r2SCAN predicts that Si_Ge (q = 0) (site 3 of 5) in Ge5SiSn2 (#25) (32-atom supercell) has an average outward movement of the atoms coordinating the defect site of -0.042 Å and a max. displacement of host atoms of 0.043 Å.
r2SCAN predicts that S_Au (q = 0) in AsAuK2S4 (#11) (vs. pure elements, 32 atoms/cell) has a defect formation enthalpy ΔHf of 1.1 eV.
LDA predicts that CoNiPt2 (#25) (remark: doubtful: it includes the strain energy of another functional's geometry) has a formation energy from the elements of 0.0 eV/atom.
PBEsol gives AgAu3Pd4Pt (#44) a volume per atom of 16 Å³/atom.
HSE06 gives Pt_In (q = 0) (4-fold site) in In2PtSc (#12) (32-atom supercell) a DOS near EF (about ±0.4 eV) of 0.435 states/eV per atom.
HSE06 predicts that sulvanite Cu3NbTe4 (P-43m) has a calculated widest gap in the density of states around EF of 1.591 eV and a calculated electronic gap between occupied and empty levels of 1.591 eV.
r2SCAN gives S_Cl in ClO4PU (#63) (1-in-4 replacement) (remark: doubtful) a DOS near EF (about ±0.4 eV) of 0.250 states/eV per atom and a spin polarisation of the electronic states near the Fermi level of 99.99 %.
MGGAC predicts that In_Sn (6-fold site) in CaSn2 (#166) (1-in-16 replacement) has a DOS near EF (about ±0.4 eV) of 0.107 states/eV per atom.
PBEsol predicts that BiInSb (#194) has a formation energy from the elements of 0.0 eV/atom.
PBEsol+SOC predicts that the (100) facet of Al3Ga8 (#12) (film thickness 8.5 Å) (remark: doubtful: the cells may differ in a second way, such as a distortion that only some of them made, so their differences needn't come from the stated change) has a DOS near EF (about ±0.2 eV) of 0.340 states/eV per atom.
HSE06 gives a film with its surfaces parallel to the (0001) planes of Mg2Pd4Sc3 (ca. 9 Å thick, in the ordered crystal's own setting, outermost Sc sites occupied by Zr) a work function Φ of 2.7 eV.
r²SCAN+SOC predicts that the (11-20) facet of Sc2Te3 (#148) (film thickness 3.5 Å) (remark: doubtful: it includes the strain energy of another functional's geometry) has a surface energy γ of 0.6 J/m2.